Cd4ZnS5 [R3m] was studied in DD-RSH-CAM with spin-orbit coupling, where its calculated smallest vertical gap relative to the band gap E_g, both from DD-RSH-CAM equals 0.00 eV.
As measured, LiLuF4 (I41/a) has a linear thermal expansion coefficient of 10.8 10⁻⁶/K (along c, 300 K) and a linear thermal expansion coefficient of 13.6 10⁻⁶/K (in the basal plane). scheelite lutetium lithium fluoride was studied in r²SCAN, quasi-harmonic to first order, where its average linear CTE at 300 K (r2SCAN) equals 12.2 ppm/°C, its average linear thermal expansion coefficient from 300 to 1000 K calculated with r2SCAN equals 14.5 ppm/°C, its thermodynamic Gruneisen parameter γ_th at T = 300 K from the r2SCAN meta-GGA equals 1.07, its thermal pressure coefficient αK_T at 300 K calculated with r²SCAN equals 3.22 MPa/K, its coefficient of thermal expansion α_a in the a direction at 300 K calculated with r2SCAN equals 12.9 ppm/°C and its linear thermal expansion coefficient along the b axis at 300 K (r2SCAN) equals 12.9 ppm/°C.
Within r2SCAN, Sc3Cu (011) [Pnma] is found to have a surface energy γ of 1.52 J m⁻².
Within PBEsol with the coupling to phonons, In4SbS3 [I4/mmm] is found to have an electronic specific heat coefficient γ of 13.69 mJ/(mol K²).
Experiment gives Sc2Se3 (Fddd) a band gap of 2.13 eV. Sc2Se3 [Fddd] (start: r²SCAN) was studied in G0W0 from r²SCAN, where its minimum over k of E_c(k) − E_v(k) in r2SCAN-based G0W0 equals 1.95 eV and its offset of the smallest direct gap above the band gap in G0W0 starting from r2SCAN equals 0.00 eV.
Within Boltzmann equation in r²SCAN, Sr2Cu2ZrS5 [C2/m] is found to have a r2SCAN BTE coherent share of κ_lat at 300 K of 11.67 %, a κ_L,max/κ_L,min at 300 K (r2SCAN, BTE) of 2.49, a worst-direction phonon thermal conductivity k_ph at 300 K (Boltzmann transport, r2SCAN) of 1.22 W/(m K), a mean relative spectral width of the phonon modes at 300 K from Boltzmann transport theory at the r²SCAN level of 4.09 % and a direction-averaged lattice contribution to the thermal conductivity at 300 K from Boltzmann transport theory at the r2SCAN level of 1.88 W/(m K).
PdPt4Sb2 [P4/mmm] was studied in r²SCAN+rVV10, from the Fermi surface, where its mean intraband plasma frequency equals 5.03 eV.
BaGeTeO6 [P312] was studied in r2SCAN, where its elastic shear modulus equals 50 GPa and its modulus of elasticity equals 129 GPa.
Within r2SCAN, Rb3PtO4 [I4/mmm] is found to have a frequency of the softest optical mode at the Brillouin-zone center of 56 cm^-1.
Within Boltzmann equation in r²SCAN, Mg2CdZn2Se5 [Imm2] is found to have a r2SCAN BTE coherent share of κ_lat at 300 K of 2.00 %, a κ_L,max/κ_L,min at 300 K (r2SCAN, BTE) of 1.59, a worst-direction phonon thermal conductivity k_ph at 300 K (Boltzmann transport, r2SCAN) of 5.21 W/(m K), a mean relative spectral width of the phonon modes at 300 K from Boltzmann transport theory at the r²SCAN level of 1.10 % and a κ_l,avg at T = 300 K (r²SCAN) of 6.8 W/(m K).
AgSnTe2 (110) [P4/mmm] was studied in r²SCAN+rVV10, where its electron work function equals 4.70 eV.
Experimentally, V2O5 (Pmmn) has a bulk modulus of 50 GPa. Within r²SCAN+rVV10, divanadium pentoxide [C2/m] is found to have a bulk modulus B of 78 GPa.
CsCl-type LaAg (221) [Pm-3m] was studied in r2SCAN, where its surface energy γ equals 0.91 J m⁻².
Within HSE06, on the structure from r²SCAN+U, of the electrons alone, at long wavelengths, MgNi4O8 [R-3m] is found to have a RI of 2.570 and a birefringence Δn of 1.106.
Within at 0 K, r²SCAN+rVV10, chalcopyrite silver gallium ditelluride is found to have a largest clamped electro-optic coefficient of 8.63 pm/V, a maximum clamped electro-optic figure of merit n³r of 270.1 pm/V and a best-direction ratio of clamped n³r to the dielectric constant along the field of 22.54 pm/V.
Cu2ZnSiSe2S2 [P1] (temperature: 300) was studied in Boltzmann equation in r²SCAN, where its direction-averaged lattice contribution to the thermal conductivity at 300 K from Boltzmann transport theory at the r2SCAN level equals 5.02 W/(m K), its worst-direction phonon thermal conductivity k_ph at 300 K (Boltzmann transport, r2SCAN) equals 4.87 W/(m K), its κ_L,max/κ_L,min at 300 K (r2SCAN, BTE) equals 1.06, its mean relative spectral width of the phonon modes at 300 K from Boltzmann transport theory at the r²SCAN level equals 2.57 % and its r2SCAN BTE coherent share of κ_lat at 300 K equals 1.97 %.
Within HSE06, Ag2HgSnTe2Se2 [C2] (carriers: electrons) is found to have a smallest HSE06 direct gap between the first and second conduction bands near the band edge (up to 5 eV) of 2.02 eV.
Within r²SCAN, with a whole hole, CuTaO3F [P-1] (element: O, hole: whole) is found to have a first inflection point of the O K-edge with a full core hole of 531.1 eV, a full-core-hole first-peak position in O 1s XAS of 529.68 eV, a σ_abs at the first O K-edge XAS peak (FCH) of 0.183 Mb and a photon energy of the most intense O 1s NEXAFS resonance with a full core hole of 531.6 eV.
PbVO3 [P4mm] was studied in Boltzmann equation in r²SCAN+U, where its proportion of κ_lat due to intermode phonon tunnelling at 300 K (Boltzmann transport, r²SCAN+U) equals 1.51 % and its mean phonon Γ/ω at 300 K (r2SCAN+U BTE) equals 1.79 %.
Within r2SCAN, NbMo5 [Cmmm] is found to have an elastic shear modulus of 114 GPa and a modulus of elasticity of 298 GPa.
Within r²SCAN, of the electrons alone, at long wavelengths, Cu2ZnIn2S5 [Cm] is found to have a birefringence Δn of 0.057 and a RI of 2.851.
In the lab, FeCr2O4 (chromite, spinel, Fd-3m) shows a shear modulus of 104.9 GPa (single crystal, 298 K). tetragonal ferrous chromite was studied in r²SCAN+U, where its elastic shear modulus equals 72 GPa and its modulus of elasticity equals 191 GPa.
Within r²SCAN+rVV10, CdGa4Sb4Se [Imm2] is found to have an elastic shear modulus of 30 GPa and a modulus of elasticity of 75 GPa.
Within r²SCAN+rVV10, Y2PbTe [P4/mmm] is found to have a bulk modulus B of 62 GPa.